Calculated properties

HSE06 run on BaSr4InAl5 [P-6m2, hexagonal], Mg_Al (3-fold site), 1 in 20 (remark: doubtful: it includes the strain energy of another functional's geometry) finished: ΔE_sub = 0.4 eV
PET-OMat-S (machine-learned potential) run on Y4SiSb2 [I-42d, tetragonal], As_Sb, 1 in 8 finished: ΔE_sub = -0.5 eV
PBEsol run on SrB2PtO6 [R-3], In substituting for B, 1 in 8 finished: ΔE_sub = 4.1 eV
HSE06 run on TaSiC2 [Cm, monoclinic], Ge_Si (site 1 of 2), 1 in 12 finished: ΔE_sub = 1.4 eV
BEEF-vdW run on Pd5Ge [C2/m, monoclinic], Ag_Pd (next to 2 Ge and 9 Pd), 1 in 30 (remark: doubtful: it includes the strain energy of another functional's geometry) finished: ΔE_sub = 0.4 eV
PET-OMat-S (machine-learned potential) run on In4NP3 [Amm2, orthorhombic], Ru_In (next to 4 P), 1 in 16 finished: ΔE_sub = 0.7 eV
HSE06 run on YNi3 [C2/m], Lu substituting for Y (16-fold site), 1 in 9 (remark: doubtful) finished: ΔE_sub = -0.1 eV
AM05 run on CuAlI4 [I-4, tetragonal], Si_Al, 1 in 5 (remark: doubtful: it includes the strain energy of another functional's geometry) finished: ΔE_sub = 2.3 eV
HSE06 run on beta-PdCu, Ge_Cu, 1 in 16 finished: ΔE_sub = -2.4 eV
r2SCAN+rVV10 run on tetragonal hafnia, Rh_Hf, 1 in 8 (remark: doubtful: it includes the strain energy of another functional's geometry) finished: ΔE_sub = 10.3 eV
HSE06 run on rock-salt SnTe [Fm-3m], Ge substituting for Te, 1 in 16 (remark: doubtful) finished: ΔE_sub = 1.9 eV
r2SCAN run on tristrontium silicate [I4/mcm, tetragonal], K_Sr (8-fold site), 1 in 12 finished: ΔE_sub = 4.2 eV